DFT results

At the r²SCAN level, InSnSb [P3m1] shows a lattice constant a of 4.289 Å, a lattice constant c of 5.511 Å, a density of 6.720 g/cm³, a mean distance to the nearest neighbour of 3.020 Å and a mean distance from Sn to its 6 nearest neighbours of 3.078 Å.
According to PBEsol, Li2SrPbSb2 [P-3m1] has an extinction coefficient at 193 nm of 1.903.
According to HSE06+D3(BJ), UNI [P4/nmm] has a largest spin moment on one atom of 1.586 μB.
According to B3LYP, Al2NP [Pmc21] (uniaxial strain ∥ [010]: -4.5%, transverse dimensions constant) has a theoretical band gap of 2.24 eV.
At the r²SCAN level, La2PtO2 [I4/mmm] (remark: doubtful) shows an electron effective mass of 0.41 electron masses.
At the r²SCAN+D3(BJ) level, Hf2ZrS2TeSe3 [Cm] shows a density of 6.278 g/cm³, a mean distance to the nearest neighbour of 2.631 Å, a lattice constant a of 14.24 Å, a lattice constant b of 3.761 Å, a lattice constant c of 9.052 Å and a β of the conventional cell of 106.9 °.
At the r²SCAN level, CuGeAs2 [I-42d] shows a density of states within about 0.4 eV of the Fermi level of 0.430 states/eV per atom.
According to r²SCAN, Hg5S3SeTe [Imm2] has a volume of 28.5 Å³ per atom.
At the HSE06 level, GaAlN2 [R-3m] (at 6 GPa) shows a theoretical band gap of 3.60 eV.
At the LDA level, Cd2Au3Si [R-3m] (remark: without LO-TO splitting) shows a highest zone-center phonon of 367 cm⁻¹.
At the HLE16 level, half-Heusler HfCoBi (remark: doubtful) shows a mean electronic relative permittivity of 22.49 and a long-wavelength refractive index (mean over directions) of 4.742.
According to DD-PBE0, SiTe2 [Ibam] has a theoretical smallest direct gap of 1.368 eV.
At the PBEsol level, RbIrF6 [R-3m] shows a bulk modulus of 15 GPa.
According to r²SCAN, In4NP2Sb [P3m1] has a theoretical band gap of 0.00 eV.
According to HSE06+D3, alpha-KrF2 (P = 8 GPa) has a change in volume of -27.27 %.
According to LDA, BaPdZnGa [Cm] has a density of states within about 0.4 eV of the Fermi level of 0.608 states/eV per atom.